First-principles data

At the GGA-PBE level, the (001) face of pyrite-type GeO2 (7.1 Å thin film) shows an electron affinity (EA) of 6.37 eV.

According to GGA-PBE, the (11-20) face of InGaNAs (space group P3m1, trigonal) (3.8 Å thin film) has an electron affinity (EA) of 3.49 eV.

According to r2SCAN+D3(BJ), a nanosheet of tetradymite-type Bi2SeTe2 (space group R-3m, rhombohedral) (3 layers thick) has an electron affinity (EA) of 4.57 eV.

At the PBE+D3(BJ) level, the (10-10) face of WZ AlAs (14.0 Å thin film) shows an electron affinity (EA) of 3.83 eV. In experiments on AlAs (zincblende, F-43m), the electron affinity is 3.5 eV (298 K).